Crystal & Symmetry & Theory & Remark & Result \\
\hline
AlGa2Si3P3 & Cm & PET-OMat-S (machine-learned potential) & - & Hill shear modulus 52.31 GPa; Hill-averaged Young's modulus 129.0 GPa; highest phonon frequency at q = 0 for the cell used in the calculation 486.6 cm^-1; energy of mixing ΔE_mix (reference states: AlSiP and GaSiP, both in space group R3m) 0.403 meV atom⁻¹; Poisson's ratio (Voigt–Reuss–Hill average) 0.233; empirical Vickers hardness estimate 7.898 GPa \\
Mn11FePt4Pd2Ni2 & I4mm & PET-OMat-S (machine-learned potential) & doubtful: it relaxed to a cell whose proportions differ from the given one's by over 8% & Hill shear modulus 44.83 GPa; Hill-averaged Young's modulus 120.6 GPa; highest phonon frequency at q = 0 for the cell used in the calculation 252.0 cm^-1; energy of mixing ΔE_mix (reference states: Fe6Pt2PdNi and Mn6Pt2PdNi, both in space group P4mm) -3.765 meV atom⁻¹; Poisson's ratio (Voigt–Reuss–Hill average) 0.345; longitudinal wave velocity of the polycrystalline aggregate 4.234 km s⁻¹ \\
CuAgZnSiS4 & Pc & PET-OMat-S+D3(BJ) (machine-learned potential) & - & Hill shear modulus 26.22 GPa; Hill-averaged Young's modulus 70.75 GPa; highest phonon frequency at q = 0 for the cell used in the calculation 519.7 cm^-1; energy of mixing ΔE_mix (reference states: Cu2ZnSiS4 and Ag2ZnSiS4, both in space group Pmn21) 7.773 meV atom⁻¹; Poisson's ratio (Voigt–Reuss–Hill average) 0.349; longitudinal wave velocity of the polycrystalline aggregate 5.125 km s⁻¹ \\
CoAuCu4Sn6 & C2/m & SevenNet-0 (machine-learned potential) & - & Hill shear modulus 20.91 GPa; Hill-averaged Young's modulus 57.94 GPa; Poisson's ratio (Voigt–Reuss–Hill average) 0.385; longitudinal wave velocity of the polycrystalline aggregate 3.614 km s⁻¹; aggregate shear-wave velocity V_S 1.561 km s⁻¹; elastic-constant Debye temperature T_D 194.4 K \\
Ti5Nb5Mo2 & C2/m & MACE-MPA-0 (machine-learned potential) & - & Hill shear modulus 26.11 GPa; Hill-averaged Young's modulus 73.83 GPa; Poisson's ratio (Voigt–Reuss–Hill average) 0.414 \\
Li12As2BiP & Imm2 & SevenNet-0 (machine-learned potential) & - & Hill shear modulus 19.47 GPa; Hill-averaged Young's modulus 49.60 GPa; highest phonon frequency at q = 0 for the cell used in the calculation 433.0 cm^-1; energy of mixing ΔE_mix (reference states: Li6AsBi and Li6AsP, both in space group P-6m2) 1.044 meV atom⁻¹; Poisson's ratio (Voigt–Reuss–Hill average) 0.274; longitudinal wave velocity of the polycrystalline aggregate 4.681 km s⁻¹ \\
Zn3Cd3S4Se2 & P1 & PET-OMat-S (machine-learned potential) & - & Hill shear modulus 22.16 GPa; Hill-averaged Young's modulus 58.58 GPa; highest phonon frequency at q = 0 for the cell used in the calculation 294.6 cm^-1; Poisson's ratio (Voigt–Reuss–Hill average) 0.322; longitudinal wave velocity of the polycrystalline aggregate 4.245 km s⁻¹; aggregate shear-wave velocity V_S 2.176 km s⁻¹ \\
Cs2AsPS6 & Imm2 & r2SCAN meta-GGA & - & Hill shear modulus 4.92 GPa; Hill-averaged Young's modulus 12.51 GPa; energy of mixing ΔE_mix (reference states: CsPS3 and CsAsS3, both in space group Immm) 1.215 meV atom⁻¹; Poisson's ratio (Voigt–Reuss–Hill average) 0.272; longitudinal wave velocity of the polycrystalline aggregate 2.317 km s⁻¹; aggregate shear-wave velocity V_S 1.296 km s⁻¹ \\
Nb2WMo3 & Cmmm & PET-OMAD-S (machine-learned potential) & - & Hill shear modulus 80.03 GPa; Hill-averaged Young's modulus 214.8 GPa; Poisson's ratio (Voigt–Reuss–Hill average) 0.342; longitudinal wave velocity of the polycrystalline aggregate 5.421 km s⁻¹; aggregate shear-wave velocity V_S 2.654 km s⁻¹; elastic-constant Debye temperature T_D 352.1 K \\
Fe3Pt2Ni & C2/m & EAM (force field) & - & Hill shear modulus 42.52 GPa; Hill-averaged Young's modulus 117.9 GPa; Poisson's ratio (Voigt–Reuss–Hill average) 0.386; longitudinal wave velocity of the polycrystalline aggregate 4.023 km s⁻¹; aggregate shear-wave velocity V_S 1.733 km s⁻¹; elastic-constant Debye temperature T_D 254.3 K \\
In3Bi3SeS7 & Cm & PET-OMAD-S (machine-learned potential) & - & Hill shear modulus 9.06 GPa; Hill-averaged Young's modulus 25.66 GPa; highest phonon frequency at q = 0 for the cell used in the calculation 277.4 cm^-1; energy of mixing ΔE_mix (reference states: In3Bi3Se8 and In3Bi3S8, both in space group R-3m) 3.716 meV atom⁻¹; Poisson's ratio (Voigt–Reuss–Hill average) 0.416; longitudinal wave velocity of the polycrystalline aggregate 3.346 km s⁻¹ \\
Fe2Cu4AlIn7 & C2 & PET-OMat-S (machine-learned potential) & - & Hill shear modulus 24.20 GPa; Hill-averaged Young's modulus 65.11 GPa; highest phonon frequency at q = 0 for the cell used in the calculation 306.7 cm^-1; energy of mixing ΔE_mix (reference states: FeCu2Al4 and FeCu2In4, both in space group I4/mmm) 13.57 meV atom⁻¹; Poisson's ratio (Voigt–Reuss–Hill average) 0.345; longitudinal wave velocity of the polycrystalline aggregate 3.616 km s⁻¹ \\
KLiRhF6 & P312 & SevenNet-0 (machine-learned potential) & - & Hill shear modulus 10.79 GPa; Hill-averaged Young's modulus 28.46 GPa; elastic tensor component C11 44.86 GPa; elastic tensor component C12 23.70 GPa; elastic tensor component C13 17.19 GPa; elastic tensor component C33 34.25 GPa \\
Zr10MoW & P-1 & PET-OMat-S (machine-learned potential) & - & Hill shear modulus 23.23 GPa; Hill-averaged Young's modulus 63.86 GPa; highest phonon frequency at q = 0 for the cell used in the calculation 180.1 cm^-1; energy of mixing ΔE_mix (reference states: Zr5Mo and Zr5W, both in space group C2/m) 0.291 meV atom⁻¹; Poisson's ratio (Voigt–Reuss–Hill average) 0.374; longitudinal wave velocity of the polycrystalline aggregate 3.918 km s⁻¹ \\
AgCdHgAlTe4 & I-4 & PET-MAD-S 1.6+D3(BJ) (machine-learned potential) & - & Hill shear modulus 13.50 GPa; Hill-averaged Young's modulus 36.79 GPa; highest phonon frequency at q = 0 for the cell used in the calculation 297.7 cm^-1; energy of mixing ΔE_mix (reference states: AgHg2AlTe4 and AgCd2AlTe4, both in space group I-42m) 0.980 meV atom⁻¹; Poisson's ratio (Voigt–Reuss–Hill average) 0.363; longitudinal wave velocity of the polycrystalline aggregate 3.195 km s⁻¹ \\
NiGaF6 & R-3 & PET-OMat-S (machine-learned potential) & - & Hill shear modulus 42.55 GPa; Hill-averaged Young's modulus 96.70 GPa; elastic tensor component C11 88.29 GPa; elastic tensor component C12 -9.95 GPa; elastic tensor component C13 40.04 GPa; elastic tensor component C33 128.2 GPa \\
calcium metavanadate & C2/c & PET-OMAD-S+D3(BJ) (machine-learned potential) & - & Hill shear modulus 17.55 GPa; Hill-averaged Young's modulus 44.85 GPa; Poisson's ratio (Voigt–Reuss–Hill average) 0.278; longitudinal wave velocity of the polycrystalline aggregate 4.469 km s⁻¹; aggregate shear-wave velocity V_S 2.480 km s⁻¹; elastic-constant Debye temperature T_D 330.7 K \\
Zr4NbC2N3 & R3m & PET-OMAD-S (machine-learned potential) & - & Hill shear modulus 143.6 GPa; Hill-averaged Young's modulus 359.1 GPa; elastic tensor component C11 421.6 GPa; elastic tensor component C12 131.9 GPa; elastic tensor component C13 166.4 GPa; elastic tensor component C33 384.7 GPa \\
HfAuZn4 & P6/mmm & PET-MAD-S 1.6 (machine-learned potential) & - & Hill shear modulus 45.81 GPa; Hill-averaged Young's modulus 121.0 GPa; elastic tensor component C11 188.0 GPa; elastic tensor component C12 73.09 GPa; elastic tensor component C13 75.68 GPa; elastic tensor component C33 188.8 GPa \\
Sn2GeS2Se4 & C2/m & rVV10 & - & Hill shear modulus 16.63 GPa; Hill-averaged Young's modulus 43.33 GPa; Poisson's ratio (Voigt–Reuss–Hill average) 0.303 \\
Ni3Sb & I4/mmm & PET-OMat-S (machine-learned potential) & - & Hill shear modulus 64.45 GPa; Hill-averaged Young's modulus 171.2 GPa; elastic tensor component C11 235.5 GPa; elastic tensor component C12 134.9 GPa; elastic tensor component C13 131.1 GPa; elastic tensor component C33 226.1 GPa \\
W4Mn & I4/m & SevenNet-0 (machine-learned potential) & - & Hill shear modulus 43.20 GPa; Hill-averaged Young's modulus 123.6 GPa; elastic tensor component C11 365.3 GPa; elastic tensor component C12 273.2 GPa; elastic tensor component C13 266.4 GPa; elastic tensor component C33 327.4 GPa \\
Lu3NbO7 & Cmcm & SevenNet-0 (machine-learned potential) & - & Hill shear modulus 50.74 GPa; Hill-averaged Young's modulus 136.4 GPa; highest phonon frequency at q = 0 for the cell used in the calculation 872.9 cm^-1; Poisson's ratio (Voigt–Reuss–Hill average) 0.344; longitudinal wave velocity of the polycrystalline aggregate 4.956 km s⁻¹; aggregate shear-wave velocity V_S 2.414 km s⁻¹ \\
Y4HfC4N & I4/m & PET-OMat-S (machine-learned potential) & - & Hill shear modulus 83.49 GPa; Hill-averaged Young's modulus 208.9 GPa; elastic tensor component C11 258.9 GPa; elastic tensor component C12 91.33 GPa; elastic tensor component C13 77.21 GPa; elastic tensor component C33 251.8 GPa \\
AgTlGeF6 & P312 & SevenNet-0 (machine-learned potential) & - & Hill shear modulus 4.60 GPa; Hill-averaged Young's modulus 12.84 GPa; elastic tensor component C11 38.95 GPa; elastic tensor component C12 32.44 GPa; elastic tensor component C13 12.31 GPa; elastic tensor component C33 20.13 GPa \\
CsAgSnCl6 & P312 & r2SCAN meta-GGA & - & Hill shear modulus 4.11 GPa; Hill-averaged Young's modulus 11.24 GPa; elastic tensor component C11 23.37 GPa; elastic tensor component C12 15.22 GPa; elastic tensor component C13 9.91 GPa \\
V10Mn & C2/m & SevenNet-l3i5 (machine-learned potential) & - & Hill shear modulus 52.19 GPa; Hill-averaged Young's modulus 142.8 GPa; Poisson's ratio (Voigt–Reuss–Hill average) 0.368; longitudinal wave velocity of the polycrystalline aggregate 6.242 km s⁻¹; aggregate shear-wave velocity V_S 2.849 km s⁻¹; elastic-constant Debye temperature T_D 404.0 K \\
In2BiSbO8 & Immm & SevenNet-0 (machine-learned potential) & - & Hill shear modulus 56.21 GPa; Hill-averaged Young's modulus 148.3 GPa; highest phonon frequency at q = 0 for the cell used in the calculation 650.4 cm^-1; energy of mixing ΔE_mix (reference states: InBiO4 and InSbO4, both in space group Cmmm) 8.313 meV atom⁻¹; Poisson's ratio (Voigt–Reuss–Hill average) 0.319; longitudinal wave velocity of the polycrystalline aggregate 5.472 km s⁻¹ \\
Sc4SiGeO10 & I-4m2 & rigid-ion Morse (force field) & - & Hill shear modulus 91.76 GPa; Hill-averaged Young's modulus 235.4 GPa; highest phonon frequency at q = 0 for the cell used in the calculation 1012 cm^-1; energy of mixing ΔE_mix (reference states: Sc2SiO5 and Sc2GeO5, both in space group I41/amd) 5.276 meV atom⁻¹; Poisson's ratio (Voigt–Reuss–Hill average) 0.283; longitudinal wave velocity of the polycrystalline aggregate 9.198 km s⁻¹ \\
Ir3Rh2Cu2 & Imm2 & PET-OMAD-S (machine-learned potential) & - & Hill shear modulus 131.1 GPa; Hill-averaged Young's modulus 340.0 GPa; highest phonon frequency at q = 0 for the cell used in the calculation 234.4 cm^-1; Poisson's ratio (Voigt–Reuss–Hill average) 0.296; longitudinal wave velocity of the polycrystalline aggregate 5.267 km s⁻¹; aggregate shear-wave velocity V_S 2.833 km s⁻¹ \\
Ni2ZrGe2 & P4/nmm & PET-OMat-S (machine-learned potential) & - & Hill shear modulus 38.90 GPa; Hill-averaged Young's modulus 107.1 GPa; elastic tensor component C11 174.8 GPa; elastic tensor component C12 123.2 GPa; elastic tensor component C13 131.3 GPa; elastic tensor component C33 177.9 GPa \\
Ni2Al5 & C2/c & PET-OMat-S (machine-learned potential) & - & Hill shear modulus 44.87 GPa; Hill-averaged Young's modulus 118.3 GPa; Poisson's ratio (Voigt–Reuss–Hill average) 0.318; longitudinal wave velocity of the polycrystalline aggregate 6.375 km s⁻¹; aggregate shear-wave velocity V_S 3.294 km s⁻¹; elastic-constant Debye temperature T_D 450.5 K \\